formula & symmetry & case & theory & nearest-neighbour distance dNN of Br (neighbour: Sn), charge +1 [Å] & bromine displacement from the lattice site in the +1 charge state [Å] \\
\hline
alpha-SnO & P4/nmm & Br on O's site & DD-RSH-CAM & 2.73 & 0.21 \\